Calculated properties

C5H7S2Cl [P21/m, #11] / r2SCAN, of the electrons alone, at long wavelengths / real part of the refractive index 1.851 / linear birefringence 0.451
half-Heusler TiRhBi / r²SCAN / mass density 9.88 g/cc / E_compound − E_competing phases -60 meV atom⁻¹ / cohesive energy per atom 4.74 eV/atom
CaSmAlO4 [I4mm] / r2SCAN+rVV10 / modulus of rigidity (G) 112 GPa / Young's modulus 279 GPa
BaSn2O2(OH)2 [P21/m, #11] / r2SCAN+rVV10 / E_exf 33.2 meV/Å²